DFT results

rev-vdW-DF2//r2SCAN+rVV10 run on β-phase Si3N4(0001) with 6.0 nm⁻² NH2 and 6.0 nm⁻² NH, with 6.0 nm⁻² NH2 exchanged for Cl, A = 1.50 nm² per surface cell finished: shift of the vacuum level from the unmodified surface (against the potential deep in the slab) = 2.17 eV